With DFT-PBEsol, we obtain for a (100)-oriented Cu1 Ni1 Zr4 surface [I422] (film 9.8 angstroms in thickness) a surface energy σ of 2.00 J m-2.
Calculations on a (100)-oriented O4 Sn1 Zr1 surface [I-4m2] (film 9.9 angstroms in thickness) with rigid-ion Morse (force field) yield a surface energy σ of 1.93 J m-2.
Calculations on a (100)-oriented Ga2 Pt1 Zr2 surface [P4/mbm] (film 6.5 angstroms in thickness) with DFT (r2SCAN) yield a surface energy σ of 1.99 J m-2.
With HISS, we obtain for a (101)-oriented Ag1 Pd1 Sn4 surface [P4/mmm] (film 11.4 angstroms in thickness) (remark: doubtful: it includes the strain energy of another functional's geometry) a surface energy σ of 0.54 J m-2.
Calculations on a (11-20)-oriented S1 Sb2 Sc3 surface [P-3m1] (film 5.9 angstroms in thickness) with PET-OMAD-S (machine-learned potential) yield a surface energy σ of 1.11 J m-2.
With DFT (LDA), we obtain for a (100)-oriented Ir1 Pd3 surface [I4/mmm] (film 7.8 angstroms in thickness) (remark: doubtful: it includes the strain energy of another functional's geometry) a surface energy σ of 2.36 J m-2.
With DFT-PBEsol, we obtain for a (100)-oriented Nb1 Si4 Ti1 surface [C2/m] (film 6.8 angstroms in thickness) a surface energy σ of 1.76 J m-2.
Calculations on the (110) surface of RuNi2Cu [P4/mmm] (5.4 Å film) with DFT (r2SCAN) yield a surface energy σ of 2.53 J m-2.